Calculated properties

When a neutral vacant Ge site (site 1 of 8) in ordered Si<sub>0.5</sub>Ge<sub>0.5</sub> (Pm) (supercell of 32 atoms) is calculated with DFT-PBEsol, the calculated ε(lowest unoccupied) − ε(highest occupied) is 0.000 eV.

When AlMg (R-3m) is calculated with DFT-PBEsol, the average volume per atom is 19.1 A^3/atom.

When an atomically thin sheet of Zn<sub>2</sub>PBr (R3m) (1-layer) is calculated with PBE+D3(BJ), the heat of formation is -0.35 eV per atom.

We ran CHGNet 0.3.0 (machine-learned potential) on the (11-20) surface of wurtzite AlN (P63mc) (4.7 Å film) and found that its surface energy σ is 1.72 J/m2.

When an atomically thin sheet of GeIn<sub>2</sub>Te<sub>4</sub> (R-3m) (2-layer stack) is calculated with rev-vdW-DF2, the E<sub>vac</sub> − E<sub>F</sub> is 5.34 eV.

We ran DFT-PBEsol on Ru3Ga (I4/mmm) and found that its average volume per atom is 13.5 A^3/atom.

We ran DFT-r2SCAN on ordered SnS<sub>1.5</sub>Se<sub>0.5</sub> (R-3m) and found that its bulk modulus K is 43 GPa.

When a neutral Si-on-Pt antisite in BaPtSi (P213) (24-atom cell) is calculated with DFT-PBE, the density of states within about 0.4 eV of the Fermi energy is 0.360 states/eV per atom.